compound  symmetry  functional  net magnetic moment [μB per atom]
orthorhombic AgNiF3  Cmcm  r²SCAN  0.00
monoclinic Cs3Ta2Te6  Cm  r²SCAN  0.00